{"compound": "Ca₃PbF₂", "space_group": "Cmcm", "method": "r2SCAN shifted to the HSE06 gap", "calculated absorption onset relative to the band gap [eV]": 0.06, "photon energy at which the direct absorption coefficient reaches 10 μm⁻¹ [eV]": 1.67, "direct contribution to the absorption coefficient at 589 nm [per μm]": 64, "ideal solar cell efficiency for a 0.5 μm thick absorber with direct absorption only [%]": 31.2}